Computed values

Crystal	Symmetry	Method	Energy of mixing from Mn2AuC and Fe2AuC in the R-3m structure [meV/atom]	Poisson's ratio (Hill average)	Longitudinal speed of sound in a polycrystal [km/s]	Transverse speed of sound in a polycrystal [km/s]	Elastic Debye temperature [K]
monoclinic MnFeAuC	No. 10	PBEsol	-5.714	0.319	5.152	2.654	393.4